DFT results

r2SCAN run on K3AgSn3Se8 (P4/nbm), neutral Se vacancy finished: change of the net moment by a vacancy = 0.00 μB